Computed values

r²SCAN run on Ac2Si3O9 (I23) finished: energy of formation = -3.17 eV per atom
r²SCAN run on Mo2Mn2C (Fd-3m) finished: energy of formation = 0.04 eV per atom
r²SCAN run on BC3N (R-3m) finished: energy of formation = -0.55 eV per atom
r2SCAN+U run on Y2O3 (R-3), without spin polarization finished: energy of formation = -3.93 eV per atom [experimental value: Y2O3 (cubic, Ia-3): formation enthalpy -455.4 kcal/mol, or -3.95 eV/atom (298 K)]
r2SCAN+rVV10 run on LaAg3Sb2 (P2/c) finished: energy of formation = -0.50 eV per atom
r2SCAN+rVV10 run on FeCN4H7S (P-1) finished: energy of formation = -0.27 eV per atom
r²SCAN run on Ta2In2O5 (Imm2) finished: energy of formation = -2.27 eV per atom
r2SCAN+U run on Ca2Cu5CoO8 (P-4m2) finished: energy of formation = -1.47 eV per atom
r2SCAN+U run on Ti2MnGeO6 (P-3) finished: energy of formation = -2.65 eV per atom
r²SCAN run on InSc3LaN5 (P1) finished: energy of formation = -1.56 eV per atom
r²SCAN run on Cu5O4F (C2/c) finished: energy of formation = -0.82 eV per atom
r2SCAN+rVV10 run on TiGeNbTe4 (P-1) finished: energy of formation = -0.60 eV per atom
r²SCAN run on FeMnGe2 (P4/mmm) finished: energy of formation = 0.11 eV per atom
r2SCAN+rVV10 run on BiGa2SrAs (C2/m) finished: energy of formation = -0.57 eV per atom
r²SCAN run on InAgS2 (R3m) finished: energy of formation = -0.52 eV per atom
r2SCAN+rVV10 run on Sc2GeSe4 (Fd-3m) finished: energy of formation = -1.39 eV per atom
r2SCAN+rVV10 run on IrBaO5 (P-1) finished: energy of formation = -1.35 eV per atom
r2SCAN+rVV10 run on Mn4MgTe5 (I4/mmm) finished: energy of formation = -0.58 eV per atom
r2SCAN+rVV10 run on NiSi2S5 (Pnma) finished: energy of formation = -0.65 eV per atom
r2SCAN+rVV10 run on Bi2IrSe5 (P-1) finished: energy of formation = -0.30 eV per atom
r²SCAN run on Mn4IrSi3N8 (P-4) finished: energy of formation = -0.68 eV per atom
r²SCAN run on Ga2Ti2N (C2/m) finished: energy of formation = -0.94 eV per atom
r²SCAN run on TiGe3N5 (P3m1) finished: energy of formation = -0.49 eV per atom
r²SCAN run on Fe2BaAs2 (I4/mmm) finished: energy of formation = -0.68 eV per atom